DFT results

* orthorhombic MnFeInGa (Pmmm), -1% biaxial strain parallel to (010): PBEsol+DMFT largest lasting moment of a d shell in the paramagnet 3.226 μB, largest instantaneous moment of a d shell 3.445 μB
* monoclinic K<sub>2</sub>ZnPbO<sub>4</sub> (P2/m), lattice fixed to that of K<sub>2</sub>CdPbO<sub>4</sub>: DFT (PBEsol) calculated smallest direct gap 0.829 eV
* ZnInAlS4 (I-4): r2SCAN meta-GGA volume 22.4 Å³ per atom
* triclinic InAu<sub>2</sub>Bi (P1): PET-OMAD-S (machine-learned potential) highest zone-centre vibration of the computed cell 124.4 cm⁻¹
* monoclinic SnZr<sub>2</sub>S<sub>2</sub>Se<sub>4</sub> (C2): r2SCAN+D3(BJ) lowest optical phonon at the zone centre (negative if imaginary) 45.85 cm⁻¹
* orthorhombic Ba<sub>2</sub>Bi<sub>2</sub>O<sub>5</sub> (Ima2): vdW-DF2 (remark: doubtful: it includes the strain energy of another functional's geometry) formation energy -2.07 eV per atom
* tetragonal Ni<sub>4</sub>Zn<sub>3</sub>Al (I4/mmm): SevenNet-0 (machine-learned potential) (remark: without LO-TO splitting) highest zone-center phonon frequency 297 cm⁻¹
* tetragonal YSi<sub>2</sub>NbO<sub>8</sub> (I-4): DFT-LDA calculated band gap 2.64 eV
* cubic Ti<sub>4</sub>Ir<sub>3</sub>RhSb<sub>4</sub> (P-43m): DFT-LDA hole mass (harmonic mean over directions) 0.599 m_e
* BaSbAs (P3m1): r2SCAN+D3(BJ) density of states within about 0.2 eV of the Fermi level 0.190 states/eV per atom
* monoclinic SnHf<sub>2</sub>SiO<sub>8</sub> (C2/m): DFT (PBEsol) (remark: doubtful: two programs disagree under PBEsol) Poisson's ratio (Hill average) 0.280, longitudinal speed of sound in a polycrystal 6.904 km/s
* rhombohedral CsSnP (R3m): HSE06 hybrid DFT calculated band gap 1.03 eV
* rhombohedral KSbF<sub>6</sub> (R-3): SevenNet-0 (machine-learned potential) shear modulus (Hill average) 3.52 GPa, Young's modulus (Hill average) 9.67 GPa, elastic constant C11 20.21 GPa, elastic constant C12 11.84 GPa, elastic constant C13 7.33 GPa, elastic constant C33 22.12 GPa
* tetragonal ordered Hf<sub>0.5</sub>Ti<sub>0.5</sub>O<sub>2</sub> (I4<sub>1</sub>md): PET-OMat-S+D3(BJ) (machine-learned potential) lowest optical phonon at the zone centre (negative if imaginary) 65.53 cm⁻¹
* monoclinic WNi<sub>2</sub>Pt<sub>2</sub> (C2/m): HSE06 hybrid DFT calculated band gap 0.00 eV
* tetragonal YNiSi (P4/nmm): BEEF-vdW volume 17.8 Å³ per atom
* Cs2SrCdCl6 (Fm-3m), +0.8% biaxial strain in the (110) plane: DD-PBE0 calculated smallest direct gap 7.393 eV
* rhombohedral Cr<sub>3</sub>N<sub>2</sub> (R-3m), under uniaxial strain of -0.8% in the [1-100] direction: DFT (PBEsol) volume 8.5 Å³ per atom
* tetragonal Ti<sub>2</sub>PdSi<sub>2</sub> (P4/mbm): DFT (PBEsol) volume 14.5 Å³ per atom
* tetragonal WO<sub>3</sub> (P-42<sub>1</sub>m), -2.25% equibiaxial strain in (100), other strain components zero: TM mean in-plane stress, positive in tension 1.701 GPa
* rhombohedral TaO (R-3m), at 8 GPa: SCAN density of states within about 0.2 eV of the Fermi level 0.385 states/eV per atom, mean Fermi velocity 8.469 10⁵ m/s
* orthorhombic Ca<sub>2</sub>Fe<sub>4</sub>B<sub>4</sub>ON (Cmmm): DFT (PBEsol) net magnetic moment 0.40 μB per atom
* tetragonal Rb<sub>5</sub>LiSOTe (P4mm): mBEEF volume 39.9 Å³ per atom
* orthorhombic MgCd<sub>5</sub>HfO<sub>8</sub> (Immm): DFT (PBEsol) formation energy -1.70 eV per atom